hybrid DFT (HSE06) run on (SO2)(SCl3)(SO3Cl) in No. 1 finished: calculated least direct gap = 4.03 eV
DFT (r2SCAN) run on NaLiTa2S4 in No. 58 finished: formation energy = -1.39 eV/atom
DFT (r2SCAN) run on Ca3MoO6 in No. 14 finished: formation energy = -2.93 eV/atom
DFT (r2SCAN) run on Zr4Ni4Si7 in No. 139 finished: volume = 14.2 Å³/atom
r2SCANh run on InAl2P3 in No. 156 finished: formation energy = -0.62 eV/atom
r2SCAN+U run on Sr2Mn2AsF5 in I4mm finished: density = 4.39 g/cm³
HSE06+D3 run on PbLu2Se4 in Cmc21 finished: formation energy = -1.67 eV/atom
DFT (PBE) run on CoAl2CrO6 in No. 146 finished: formation energy = -2.21 eV/atom
DFT (r2SCAN) run on Tb2(O2)3 in No. 167 finished: volume = 11.7 Å³/atom
DFT (PBE) run on Ni4P in No. 63 finished: formation energy = -0.29 eV/atom
r2SCAN+U+rVV10 run on tungsten(V) oxytrichloride in No. 113 finished: largest altermagnetic splitting = 0.03 eV, mean altermagnetic splitting = 0.006 eV, lead of the best altermagnetic order over the best other = 0.4 meV per magnetic atom
DFT (r2SCAN) run on half-Heusler GdNiBi finished: largest atomic moment = 7.06 μB, magnetisation = 0.00 T, lead of parallel spins over the best other order = -5.5 meV per magnetic atom